Calculated properties

1. Ba6HfO8 [Fm-3m], neutral Ba vacancy, 30-atom cell: DFT-PBEsol (remark: doubtful: the moment doesn't fit the electron count, so bands are partly filled on this k-mesh) net μ$_{spin}$ per cell 1.732 Bohr magnetons, largest atomic spin magnetic moment 0.219 Bohr magnetons
2. YFeC [P4$_{2}$/mmc, no. 131], cobalt atom occupying an iron lattice site (Co$_{\mathrm{Fe}}$), 1 in every 8 substituted: DFT-r2SCAN (remark: doubtful) density of states within about 0.4 eV of the Fermi energy 0.485 states/eV per atom, spin polarization near E$_{F}$ -34.60 %, net μ$_{spin}$ per cell 11.6 Bohr magnetons, largest atomic spin magnetic moment 2.427 Bohr magnetons
3. Mg$_{2}$CdN$_{2}$(1 1 0) surface [I4/mmm, no. 139], t$_{film}$ = 6.6 Å: PET-OMAD-S (machine-learned potential) surface energy σ 0.6 J/m^2
4. Ti$_{4}$H$_{3}$F$_{5}$ [P$\bar{4}$3m, no. 215]: SevenNet-0 (machine-learned potential) atomic volume 9 Å3/atom
5. Cs2ThI6 [P-3m1]: r²SCAN+rVV10 (remark: doubtful) hole effective mass (harmonic mean over directions) 0.986 m₀
6. TiNiGe half-Heusler: r²SCAN+rVV10 electron band mass 0.93 m₀
7. Ca$_{2}$Ir$_{3}$Si [R$\bar{3}$m, no. 166], neutral missing silicon atom (v$_{\mathrm{Si}}$), 24-atom simulation cell, with respect to the elemental phases: BLYP (remark: doubtful: it includes the strain energy of another functional's geometry) defect formation enthalpy ΔH$_{f}$ 2.5 eV
8. Cd$_{3}$Zn$_{2}$SeTe$_{4}$ [Imm2, no. 44]: SOGGA computed E$_{g}$^dir 0.571 eV